Calculated properties

Ac2SeSH2 (C2/m) by r2SCAN -> mean atomic volume 21.2 Å^3/atom
Zr3TaS8 (R-3m, #166), 2D slab, 3 layers by HSE06+D3(BJ) -> computed band gap E_g 0.00 eV
Y2ScAlO6 (P21/c), La substituting for Y, 1 in 8 by PBEsol -> substitution energy 0.44 eV
Mg3Zr4 (P63/m), (0001) surface, 7.5 Å film by PBEsol -> DOS within ~0.2 eV of E_F 1.066 states/eV per atom